DFT results

| Compound | Case | Functional | Remark | Initial-state O 1s binding-energy shift (relative to its element's mean in the defect-free film) [eV] | Initial-state O 1s binding-energy shift (relative to the same atom without the defect) [eV] |
|---|---|---|---|---|---|
| InGaZnO4 in the amorphous phase | O atom (bonded to 2 In, 1 Ga and 1 Zn; 3.06 Å from the defect) at an O vacancy (charge +2; the missing O was bonded to 1 In, 1 Ga and 1 Zn; nearest metals In at 2.2 Å, Ga at 2.4 Å, Zn at 2.7 Å, Zn at 2.8 Å and In at 3.2 Å) | r2SCAN | not checked against measurements; a learned potential made the glass; without the cell's charged background, about 0.2 eV higher per unit of positive charge; with the core hole its sign may differ | 0.28 | 0.22 |